First-principles data

- alpha-quartz SiO₂ (P3₂21): BKS (force field) total energy with respect to the P1 structure -220.4 meV/atom
- AlSb (F-43m): r²SCAN (remark: doubtful: it includes the strain energy of another functional's geometry) total energy with respect to the P1 structure -387.9 meV/atom
- rhombohedral KIO₃ (R3m), initial space group R3: GGA-PBE total energy with respect to the P1 structure 5.62 meV/atom
- monoclinic ordered Ge₀.₁₂₅Si₀.₈₇₅ (Cm), initial space group Cm: GGA-PBE (remark: doubtful: it includes the strain energy of another functional's geometry) total energy with respect to the P1 structure -0.14 meV/atom